| Formula | System | Method | Remark | ¹¹⁵In quadrupole coupling C_Q (eQV_zz/h) [MHz] |
|---|---|---|---|---|
| amorphous In-Ga-Zn oxide (In:Ga:Zn = 1:1:4) | In atom (bonded to 5 O at 2.12 to 2.46 Å), defect-free, quenched sample 1 | HSE06 on r2SCAN geometries | such values missed their lab check, which had only other elements; a learned potential made the glass | -210 |